First-principles data

Formula & Space group & Method & Remark & Electron band mass [m_e] \\
\hline
CsKNa$_2$Te$_2$ & P4mm & MGGAC & - & 0.30 \\
Cu$_2$Ga$_2$SeTe$_3$ & C2 & r2SCAN & - & 0.07 \\
ZrRhAs & F$\bar{4}$3m & HLE17 & doubtful & 2.61 \\
BeAl$_2$SiP$_4$ & I$\bar{4}$2m & r2SCAN & - & 0.34 \\
KYIn2I3Cl3 & P1 & PBEsol & doubtful: two programs disagree under PBEsol & 0.71 \\
Ag$_2$LaYSe$_4$ & P2/m & PBEsol & doubtful & 0.84 \\
CsBeP & P$\bar{6}$m2 & PBEsol & - & 0.33 \\
Sr$_3$SiO & Imma & r²SCAN+D3(BJ) & - & 0.13 \\
Sr$_2$YBiO$_6$ & C2/m & r²SCAN+D3(BJ) & - & 0.52 \\
Na$_2$AgCuSe$_2$ & P$\bar{6}$m2 & HSE06 & - & 0.10 \\
AlInSSe$_2$ & Cc & r2SCAN & - & 0.25 \\
MgSn$_2$GeO$_4$ & I4mm & mBJ & doubtful & 0.85 \\
LiTaOsGe & F$\bar{4}$3m & r2SCAN & - & 0.37 \\
Na$_2$PtI$_6$ & R$\bar{3}$ & rVV10 & - & 1.38 \\
Au$_2$InGaO$_4$ & Pnnm & r2SCAN & doubtful: the gap is so narrow that the bands may be inverted & 0.39 \\
MgBi2O6 & P-31m & r2SCAN & - & 0.22 \\